Computed values

V6Au2Al2C3 in P-3m1; r²SCAN; E_f -0.50 eV atom⁻¹
ZrSrN2 in #166; r²SCAN; E_f -1.56 eV atom⁻¹
Gd2(CN2)3 in C2/m; r²SCAN; E_f -0.89 eV atom⁻¹
In2TeO6 in P321; r2SCAN+rVV10; E_f -1.65 eV atom⁻¹
NaRb2NO4 in #11; r²SCAN; E_f -1.13 eV atom⁻¹
ordered Ba0.5Ca0.5MgSi in #129; GGA-PBE; E_f -0.40 eV atom⁻¹
PdThY2 in #62; r²SCAN; E_f -0.41 eV atom⁻¹
Mg2BaSi2 in #139; GGA-PBE; E_f -0.35 eV atom⁻¹
GaNi5Sb3 in #187; r²SCAN; E_f -0.29 eV atom⁻¹
L12 ZrPt3 in Pm-3m; GGA-PBEsol; E_f -1.06 eV atom⁻¹ [experimental value: ZrPt3 (P63/mmc): formation enthalpy -552 kJ/mol (298 K)]
CuBa2Si in #59; r²SCAN; E_f -0.30 eV atom⁻¹
BaZn2F6 in C2/m; r²SCAN; E_f -3.09 eV atom⁻¹
NaLiTa2O6 in R3; r²SCAN; E_f -2.91 eV atom⁻¹
MgBrCl in #164; r2SCAN+rVV10; E_f -1.95 eV atom⁻¹
Cd2GeO4 in #70; r²SCAN; E_f -1.56 eV atom⁻¹
Ir2W in #62; LDA; E_f -0.37 eV atom⁻¹